At the r2SCAN level, the (210) surface of V4MnFe3 (P-4m2) shows a specific surface energy of 2.53 J/m².
At the r2SCAN level, a Li₆Mn₂ON₂S(112̄0) slab (R3m) shows a specific surface energy of 0.64 J/m².
According to r2SCAN, a BeB₁₀C₄(101̄) slab (C2) has a specific surface energy of 2.37 J/m².
At the r2SCAN level, a Ca₅Pm₇Tl₂Sn₂N₄(010) slab (P2/m) shows a specific surface energy of 1.06 J/m².
At the r2SCAN level, a rhombohedral CsGeI₃(101̄4) slab shows a specific surface energy of 0.09 J/m².
At the r2SCAN+rVV10 level, a Cs₂SrCdI₆(022̄1) slab (P3̄m1) shows a specific surface energy of 0.19 J/m².
At the r2SCAN level, a Lu₂Cd(NO₃)₈(112) slab (I4̄) shows a specific surface energy of 0.11 J/m².
According to r2SCAN, a BeCN₂(010) slab (Pna2₁) has a specific surface energy of 1.37 J/m².
According to r2SCAN, the (101) surface of TmFePd6 (P4/mmm) has a specific surface energy of 1.74 J/m².
According to r2SCAN, a Sr₂Tc₃O₈(100) slab (Cmmm) (remark: may be polar) has a specific surface energy of 1.31 J/m².
At the r2SCAN level, an ordered Ba₀.₅Sr₀.₅TiO₃(110) slab (P4/mmm) shows a specific surface energy of 1.25 J/m².
According to r2SCAN+rVV10, a pyrite-type MnS₂(210) slab (remark: may be polar) has a specific surface energy of 0.72 J/m².